formula & case & theory & remark & binding energy Eb of the oxygen 1s level with respect to the vacuum level of the surface without adsorbates (calibrated to one measured line) [eV] & O 1s relative binding energy (substrate line set to zero) [eV] \\
\hline
OCH3-functionalized α-cristobalite SiO2(101) (4.9 groups/nm²) & surface O atom (bonded to H and Si; donating an H bond to O; 1.2 Å below the adsorbate-free surface's top heavy atom) beside reacted H2O (split into CH4O (with CH3 from the slab, with no bond to the surface) and H (on O)), coverage 0.61 per nm² & PBEsol ΔSCF on r2SCAN+rVV10 geometries & its lab check passed, but had no case like this; other products may be lower & 536.60 & -0.26 \\